First-principles data

SevenNet-0 (machine-learned potential) gives MgCu2SiTe3Se (Cm) a bulk modulus of 48 GPa.
HSE12s gives TaVGa (Imma) an elastic Debye temperature of 443.1 K.
GAM predicts that Ta3In (P4/mmm) (remark: without LO-TO splitting) has a highest zone-center phonon frequency of 196 cm⁻¹.
r²SCAN+rVV10 predicts that CaGe2P2 (C2/m) has a density of states within about 0.4 eV of the Fermi level of 0.088 states/eV per atom.
r2SCAN gives Ag4Al (Immm) (under 15 GPa) a lattice constant a of 2.831 Å, a lattice constant b of 3.772 Å, a lattice constant c of 14.16 Å, a density of 10.07 g/cm³, a mean distance to the nearest neighbour of 2.736 Å and a shortest distance from Al to its first shell of neighbours of 2.720 Å.
PBEsol predicts that KSr2SbO (P4/mmm) has a lowest optical phonon at the zone centre (negative if imaginary) of 59.36 cm⁻¹.
HSE06 gives ScRhPt2 (P4/mmm) a density of states within about 0.2 eV of the Fermi level of 0.598 states/eV per atom and a mean Fermi velocity of 5.646 10⁵ m/s.
r2SCAN gives RbTlSb2S4 (C2) a mean distance from the Tl site to its 6 nearest neighbours of 3.299 Å.